Computed values

crystal	space group	system	theory	smallest-magnitude principal value of the ¹⁷O hyperfine tensor [MHz]	¹⁷O A-tensor eigenvalue of intermediate magnitude [MHz]	largest-magnitude principal value of the ¹⁷O hyperfine tensor [MHz]	core contribution to the ¹⁷O Fermi contact term [MHz]
baddeleyite-type HfO$_{2}$	-	Fe interstitial, charge +3, spin 3/2, about Ci symmetry, nucleus: O with 3 Hf at 2.07 to 2.08 Å, 3.63 Å from the atom with the most spin, mean of 2 alike	HSE06 hybrid DFT	0.01	-0.16	-1.37	0.13
α-quartz SiO$_{2}$	No. 154	F atom occupying an O lattice site adjacent to a Ge atom occupying a Si lattice site, charge 0, spin 1/2, about C1 symmetry, nucleus: O with 1 Si at 1.62 Å and 1 Ge at 1.76 Å, 1.76 Å from the atom with the most spin, mean of 2 alike	HSE06 hybrid DFT	-31.3	-31.9	-88.9	14.8